Calculated properties

crystal & space group & system & theory & remark & result \\
\hline
Ti$_2$TaMo$_3$ & P3m1 & neutral Ti$_{\mathrm{Ta}}$ defect, 36-atom simulation cell, with respect to the elemental phases & r²SCAN & - & E$_{form}$ 0.10 eV \\
RbCrSe$_2$ & R$\bar{3}$m & (11$\bar{2}$0) surface plane, slab thickness = 3.8 Å & optB88-vdW & - & total magnetic moment per atom 0.75 μB/atom \\
CrPt$_7$ & Fm$\bar{3}$m & Fe$_{\mathrm{Pt}}$ defect (next to 12 Pt), x_Fe = 14.3% & HSE06 & - & DOS within ~0.4 eV of E$_F$ 0.528 states/eV per atom; spin polarization near the Fermi level 27.67 %; net μ$_{spin}$ per cell 9.704 Bohr magnetons; largest atomic spin magnetic moment 3.818 Bohr magnetons \\
CoPdNi$_2$ & I$\bar{4}$m2 & (100) surface plane, slab thickness = 8.9 Å & rMS-RPBEl & - & electron work function 4.62 eV \\
Rh2NiGe & Fm-3m & (110) surface, 8.3 Å film & r²SCAN & - & DOS within ~0.2 eV of E$_F$ 0.728 states/eV per atom; spin polarization near the Fermi level -46.78 %; largest atomic spin magnetic moment 1.087 Bohr magnetons \\
Co$_2$Ag$_2$Cu & C2/m & (001) surface plane, slab thickness = 5.5 Å & PBEsol+DMFT & - & largest screened d-shell local moment in the paramagnetic phase 1.359 Bohr magnetons; maximum instantaneous local moment of a d shell 1.761 Bohr magnetons; mass enhancement m*/m 4.424 \\
In$_8$Al & - & (100)-cut slab, roughly 10 Å in thickness, outermost In sites occupied by Ga & GGA-PBEsol & - & average distance from each atom to its closest neighbor 3.016 angstrom; geometric thickness (center to center of the outermost atoms) 7.717 angstrom; distance from a substituted site to the nearest host atom in the film 2.935 angstrom \\
CsTaAsPO$_8$ & Cm & - & r²SCAN & doubtful: two programs disagree under PBEsol & harmonic mean of the directional hole effective masses 4.332 m_e \\